Simulation summary

TiWRu₃Ni₃ [Pmm2] | GGA-PBE | D(E) averaged from about 0.2 eV below to about 0.2 eV above EF: 0.960 states/eV per atom
Tl₂WCl₆ [Fm3̄m] | GGA-PBE | D(E) averaged from about 0.2 eV below to about 0.2 eV above EF: 1.213 states/eV per atom | G_VRH: 5.18 GPa | polycrystalline Young's modulus (Hill): 13.73 GPa | elastic stiffness c11: 17.97 GPa | elastic stiffness c12: 10.76 GPa | elastic stiffness c44: 6.60 GPa